Benchmark for filled skutterudite EuFe4P12

### Curie temperature
| source | value | notes |
|---|---|---|
| r2SCAN+U | 204 K | calculated |
| experiment | 100 K | filled skutterudite |
| experiment | 99 K | filled skutterudite |

### Lattice constant a
| source | value | notes |
|---|---|---|
| DFT-PBEsol | 7.717 Å | calculated |
| experiment | 7.806 Å | filled skutterudite |